Computed values

Crystal; System; Method; Remark; Result
half-monolayer (2×1) phase of O in triply coordinated sites on Mo(110); "surface Mo atom (bonded to 2 O, H and 10 Mo; 1.1 Å below the adsorbate-free surface's top heavy atom) beside reacted GeH4 (split into GeH3 (on Mo) and H (on Mo)), adsorbate coverage of 0.89 per nm²"; r²SCAN+rVV10; other products may be lower; "length of the shortest molybdenum–oxygen bond 2.03 Å; longest Mo–O bond 2.06 Å; bonded Mo–H distance 2.08 Å; d_min(Mo–Mo) 2.64 Å; longest Mo–Mo bond 3.17 Å"
amorphous HfO2 with 6.7 OH per nm²; Mo atom (bonded to 2 O and 2 Cl, and to 2 O of the surface) of intact adsorbed MoO2Cl2, coverage 0.84 per nm²; r²SCAN+rVV10; one small patch, and a learned potential made the glass; "length of the shortest molybdenum–oxygen bond 1.69 Å; longest Mo–O bond 1.75 Å; length of the shortest molybdenum–chlorine bond 2.30 Å; longest Mo–Cl bond 2.46 Å; closest Mo–O contact distance to the surface 2.07 Å; longest Mo–O(surf) bond length 2.27 Å"